Computed values

Formula	Space group	System	Functional	Remark	Result
Ni₂MnSc₃	P4/mmm	-	MACE-MPA-0 (machine-learned potential)	-	lowest optical phonon frequency at Γ (imaginary shown as negative) 81.42 cm^-1
TiZr₂S₂Se₄	P3m1	neutral F in an interstitial position, 36-atom cell, from the pure elements	r²SCAN+D3(BJ)	-	formation energy E_f -1.89 eV
GeP (germanium monophosphide)	-	As replacing P in a sheet, 1 in 18	DFT-HSE06	-	calculated maximum gap around the Fermi energy 1.991 eV; calculated occupied-unoccupied gap 1.991 eV
Zr₆B₂CS₃	P1̄	neutral H in an interstitial position, 36-atom cell	DFT-r2SCAN	-	mean density of states in a window of roughly ±0.4 eV centred on EF 0.306 states/eV per atom
Mg2Ga	P-62m	Sn substituting for Mg (13-fold site), 1 in 18	TM	doubtful: it includes the strain energy of another functional's geometry	substitutional energy 0.22 eV
InSiS3	-	sheet	v2-sregTM	-	electron affinity (EA) 4.43 eV
BiSrCsBr₆	P312	-	DFT-r2SCAN	-	formation energy per atom -1.77 eV per atom
Au₂Pd(112̄0)	R3̄m	4.3 Å film	DFT (LDA)	doubtful	mean density of states in a window of roughly ±0.2 eV centred on EF 0.697 states/eV per atom
Al₆RhIr₅(010)	Cmmm	19.0 Å film	MS0	-	calculated E_gap 0.00 eV
Pb₇Se₃Te₄	P1	-	DFT-PBEsol	doubtful: it relaxed to a cell whose proportions differ from the given one's by over 8%	calculated maximum gap around the Fermi energy 0.419 eV; calculated occupied-unoccupied gap 0.419 eV
EuSeS	Cm	-	PET-OMat-S (machine-learned potential)	-	formation energy per atom -1.34 eV per atom
TiS₂ (titanium disulphide)	C2/m	nanosheet, 2 layers	r²SCAN-L	-	ionization potential (IP) 5.93 eV
CuSiF₆ (copper silicofluoride)	P1̄	neutral vacancy on the F sublattice (site 1 of 3), 32-atom cell	DFT-r2SCAN	doubtful: the moment doesn't fit the electron count, so bands are partly filled on this k-mesh	calculated maximum gap around the Fermi energy 3.391 eV; calculated occupied-unoccupied gap 0.000 eV
ordered Fe₃Ge₀.₅Si₀.₅	P4/mmm	neutral C in an interstitial position, 32-atom cell, from the pure elements	SCAN+rVV10	doubtful: it includes the strain energy of another functional's geometry	formation energy E_f 2.09 eV
Pd4AgO8	C2/m	-	DFT-PBEsol	-	Debye temperature ΘD from the average sound velocity 230.2 K
Mo3SnS7Te	P3m1	Cr substituting for Mo (site 1 of 3), 1 in 9	rVV10	-	mean density of states in a window of roughly ±0.4 eV centred on EF 0.157 states/eV per atom; total magnetization of the cell 0.002 Bohr magnetons; maximum local spin moment 0.890 Bohr magnetons